Computed values

gaseous In(C5Me5)Me2, name: dimethyl(pentamethylcyclopentadienyl)indium by r²SCAN-D4//ωB97X-D3(BJ) (remark: not checked against measurements) → vertical ionization energy 6.80 eV, adiabatic IE 6.35 eV, AEA with rearrangement upon electron attachment 0.63 eV, anion vertical detachment energy (after anion rearrangement) 1.37 eV
gaseous Al(nPr)Cl2, name: dichloro(propyl)aluminium by CCSD(T)//ωB97X-D3(BJ) → vertical ionization energy 10.47 eV, adiabatic IE 9.42 eV
gaseous styrene by r²SCAN-D4//ωB97X-D3(BJ) (remark: this method's mean absolute error is over its lab check's limit) → vertical ionization energy 8.25 eV
gaseous Ir(MeCp)(chd), name: (1,3-cyclohexadiene)(methylcyclopentadienyl)iridium by B2GP-PLYP-D3(BJ)//ωB97X-D3(BJ) (remark: not checked against measurements) → vertical ionization energy 7.20 eV, adiabatic IE 6.68 eV
gaseous TaHCl3, name: trichlorohydridotantalum by CCSD(T)//ωB97X-D3(BJ) (remark: not checked against measurements) → vertical ionization energy 7.67 eV, adiabatic IE 7.34 eV, EA (vertical) 1.35 eV, adiabatic electron affinity E_ea 1.65 eV, vertical electron detachment energy of the anion 2.00 eV
gaseous Pt(OAc), name: (acetato)platinum by r²SCAN-D4//ωB97X-D3(BJ) (remark: not checked against measurements) → vertical ionization energy 8.42 eV, adiabatic IE 7.95 eV, EA (vertical) 1.67 eV, AEA with rearrangement upon electron attachment 2.18 eV, anion vertical detachment energy (after anion rearrangement) 2.76 eV
gaseous imidazole by B2GP-PLYP-D3(BJ)//ωB97X-D3(BJ) → vertical ionization energy 9.03 eV, adiabatic IE 8.74 eV
gaseous In(NCO)2, name: bis(isocyanato)indium by CCSD(T)//ωB97X-D3(BJ) (remark: not checked against measurements) → vertical ionization energy 9.02 eV, adiabatic IE 8.13 eV, EA (vertical) 3.02 eV, adiabatic electron affinity E_ea 3.67 eV, vertical electron detachment energy of the anion 4.24 eV